crystal  space group  functional  net moment without the 4f moments of Tm [μB per formula unit]  magnetisation without the 4f moments of Tm [T]
monoclinic Tl2CeTmSe4  P2/m, no. 10  r2SCAN+rVV10  1  0.050